Calculated properties

compound  system  method  d(Mo–Si) of the new bond in the product [angstrom]  d(Br–Si) of the new bond in the product [angstrom]
H-terminated Si(100)-(2×1), one H per surface dimer atom  reaction MoO2Br2 → MoO2Br* + Br* (opening one of the surface's Si-Si bonds), 1.18 nm² cell  r²SCAN+rVV10  2.57  2.23